Computed values

With AM05, we obtain for ScLaN2 (space group P4/mmm, tetragonal) (remark: doubtful: differences from other cells or methods may come from unequal k-meshes, smearings or other settings) a wavenumber of the lowest-lying optical phonon at the Brillouin zone centre (negative if imaginary) of -472.4 cm^-1.
With r²SCAN+D3(BJ), we obtain for 1T-SnSe2 (space group P-3m1, trigonal) ([1-100]–[0001] shear strain: +5.4%) a wavenumber of the lowest-lying optical phonon at the Brillouin zone centre (negative if imaginary) of 120.6 cm^-1.
Calculations on AlSb (space group F-43m) (+0.8% uniaxial strain along [110]) with PBE+D3(BJ) yield a wavenumber of the lowest-lying optical phonon at the Brillouin zone centre (negative if imaginary) of 315.4 cm^-1.
With GFN1-xTB (tight binding), we obtain for AlB3N2P2 (space group P3m1, trigonal) a wavenumber of the lowest-lying optical phonon at the Brillouin zone centre (negative if imaginary) of -41.42 cm^-1.
With GGA-PBE, we obtain for hieratite (K2SiF6) (-1.6% axial strain in the [001] direction) a wavenumber of the lowest-lying optical phonon at the Brillouin zone centre (negative if imaginary) of 35.36 cm^-1, a mean clamped-ion dielectric constant of 1.861, a directionally averaged long-wavelength refractive index of 1.364 and an extraordinary minus ordinary refractive index of -0.002. As measured, unstrained K2SiF6 (hieratite, Fm-3m) has a refractive index of 1.4.
Calculations on Sn3CaBa2O9 (space group Amm2, orthorhombic) with MACE-MPA-0 (machine-learned potential) yield a wavenumber of the lowest-lying optical phonon at the Brillouin zone centre (negative if imaginary) of -123.6 cm^-1.
Calculations on Sn2AuCu2Pd (space group I4mm, tetragonal) with PET-OMat-S (machine-learned potential) yield a wavenumber of the lowest-lying optical phonon at the Brillouin zone centre (negative if imaginary) of 44.88 cm^-1.
With r²SCAN+D3(BJ), we obtain for a sheet of WSeTe (+1% in-plane biaxial strain) a wavenumber of the lowest-lying optical phonon at the Brillouin zone centre (negative if imaginary) of 141.0 cm^-1.
Calculations on Sr2TaSnO6 (space group P4/mmm) with MACE-MPA-0 (machine-learned potential) yield a wavenumber of the lowest-lying optical phonon at the Brillouin zone centre (negative if imaginary) of 11.19 cm^-1.
With PET-OMat-S (machine-learned potential), we obtain for GaInP2 (space group P3m1, trigonal) (+0.8% (0001) biaxial strain) a wavenumber of the lowest-lying optical phonon at the Brillouin zone centre (negative if imaginary) of 61.65 cm^-1.
Calculations on ZrSnS4 (space group P2/m) (+2% uniaxial strain along [001], other dimensions held) with PET-OMAD-S+D3(BJ) (machine-learned potential) yield a wavenumber of the lowest-lying optical phonon at the Brillouin zone centre (negative if imaginary) of 57.27 cm^-1.
With GGA-PBE, we obtain for HgCdTe2 (space group P3m1, trigonal) (+0.5% axial strain in the [11-20] direction) a wavenumber of the lowest-lying optical phonon at the Brillouin zone centre (negative if imaginary) of 20.50 cm^-1.
With GGA-PBE, we obtain for Y2O3 (space group R-3c, rhombohedral) a wavenumber of the lowest-lying optical phonon at the Brillouin zone centre (negative if imaginary) of 143.5 cm^-1.
With GGA-PBE, we obtain for pyrite-type ZnS2 a wavenumber of the lowest-lying optical phonon at the Brillouin zone centre (negative if imaginary) of 74.02 cm^-1.
Calculations on ZnSiN2 (space group P-6m2, hexagonal) with rev-vdW-DF2 yield a wavenumber of the lowest-lying optical phonon at the Brillouin zone centre (negative if imaginary) of -328.4 cm^-1.
With GGA-PBEsol, we obtain for δ′-NbN (+1.6% axial strain in the [0001] direction) a wavenumber of the lowest-lying optical phonon at the Brillouin zone centre (negative if imaginary) of 176.2 cm^-1.